Computed values

DFT (r2SCAN) predicts that a zirconium atom occupying a hafnium lattice site in m-hafnia (most stable geometry for each charge state) (remark: one charge would lose its carrier to a band; not checked against measurements) has a transition level above valence band (0/-1) of 4.71 eV, a pressure coefficient of the transition level's height above the valence band (0/-1) of 19 meV/GPa and a pressure coefficient of the transition level's depth below the conduction band (0/-1) of -14 meV/GPa.
optB88-vdW//rev-vdW-DF2 predicts that SiF adsorbed on Co/Si-terminated CoSi2(110) (remark: the same calculation in rev-vdW-DF2 missed its lab check) has a formation energy (against HF(g), SiH4(g) and H2(g)) of -1.84 eV.
DFT (PBEsol) predicts that adsorbed H* on the (111) facet of copper (space group Fm-3m) (stepped (557) surface, unreconstructed, close-packed {100}-faceted steps, 12.4 Å terraces, H adsorbed every 7.6 Å along the step, coordinated to 2 Cu at its edge and 2 at its base) (remark: not checked against measurements; on a coarse k-mesh; may be a saddle) has an energy above its best site at the step of 0.22 eV.
ωB97M-V/SMD//B3LYP-D4 with no outer waters predicts that the aqueous conversion of [Co(HO2)(OH)(H2O)4] (octahedral, quartet, ligand bound by 1 O, protonated at O) to [Co(H2O2)(OH)2(H2O)2] (trigonal bipyramidal, quartet, ligand bound by 1 OH, protonated at O and coordinated O) (balanced by liquid water; ligand, in any protonation state: peroxide) (remark: not checked against measurements) has a standard Gibbs energy change at 25 °C of 6.1 kJ/mol.
rev-vdW-DF2 gives gaseous GaC7H17O2, the monomer of Ga2(mmp)2(Me)4 (from the crystal with space group P21/c, 2 formula units per primitive cell, hypothetical packing copied from the In analogue) a dipole moment of 3.71 D and a lowest harmonic wavenumber of 30 cm-1.
TASK on r²SCAN geometries predicts that GaAs (F-43m) with N on 3.12% of the As sites (6.9×10²⁰ cm⁻³) (periodic array of neutral dopants, at the undoped r2SCAN lattice, no spin-orbit coupling) (remark: not checked against measurements) has a shift on doping of the lowest level into which the conduction band edge splits of -0.666 eV, a spectral weight of the lowest level into which the conduction band edge splits of 52 %, a shift on doping of the second-lowest level into which the conduction band edge splits of 0.240 eV and a spectral weight of the second-lowest level into which the conduction band edge splits of 38 %.
r²SCAN + T-matrix and Boltzmann transport gives an oxygen atom occupying a phosphorus lattice site in c-boron phosphide (defect charge +1, carrier-phonon scattering not included) (remark: this method missed its lab check on dopants that give free carriers) a lattice thermal conductivity at 300 K (1e17 defects/cm³) of 472 W/(m K), a lattice thermal conductivity at 300 K (1e18 defects/cm³) of 464 W/(m K), a lattice thermal conductivity at 300 K (1e19 defects/cm³) of 401 W/(m K), a lattice thermal conductivity at 300 K (1e20 defects/cm³) of 212 W/(m K) and a lattice thermal conductivity at 300 K (1e21 defects/cm³) of 72.7 W/(m K).
harmonic transition-state theory on RPBE//rev-vdW-DF2 gives the decomposition of surface-bound SiH₂Br₂ to surface-bound SiH₂Br and bromine adatom on Mo(110) (remark: it probably has a faster way to split; further bonds break past the saddle) a log10 of the forward rate constant in s⁻¹ (200 °C) of 11.1, a log10 of the forward rate constant in s⁻¹ (300 °C) of 11.4, a log10 of the forward rate constant in s⁻¹ (400 °C) of 11.7, a log10 of the backward rate constant in s⁻¹ (300 °C, per site at unit coverages) of 1.6 and a log10 of the reaction probability per collision from the gas (300 °C) of 0.0.
r²SCAN+rVV10//rev-vdW-DF2 gives the (112) surface of Pt2Si (space group I4/mmm) (axes: 4.0 × 4.0 × 6.0 Å) (remark: not checked against measurements) a work function of 5.4 eV. Measurements on Pt2Si (I4/mmm) find a work function of 5.6 eV (approximate mid-value of reported values).
LC-ωPBE-D3(BJ)/SMD//B3LYP-D4 with no outer waters and a literature proton hydration energy predicts that the aqueous equilibrium [Pb(OH)2(H2O)2] ⇌ [Pb(OH)3]⁻ + H2O + H⁺ (remark: the same calculation in ωB97M-V/SMD missed its lab check; the method's mean absolute error on like measurements is 4.1 log units) has a pKa at 25 °C of 13.5.
LC-ωPBE-D3(BJ)/SMD//B3LYP-D4 gives Ge(GeH₃)₂(OH)–SiH₃ + H2O (aqueous Ge–Si cleavage, SiGe cluster model) (neat H₂O, 3 added explicit H₂O, direct route other than the lowest-lying one located, no intermediate adduct) (remark: this method missed its lab check; rough, as a constrained structure stands in for a saddle; ωB97M-V's barriers for Ge and SiGe are far above those from measured etch rates) a Gibbs energy barrier at 25 °C (largest rise from the reactants or any minimum reached first) of 177.9 kJ/mol.
r²SCAN with semicore states predicts that an In atom (bonded to 6 O at 2.06 to 2.33 Å) (the lower in coupling of 2 such) in amorphous multicomponent oxide with In, Ga and Zn cations in a mole ratio of 4:1:1 (defect-free quenched configuration #4) (remark: such values missed their lab check, which had only other elements; a learned potential made the glass) has a quadrupole coupling C_Q of ¹¹⁵In of -256 MHz.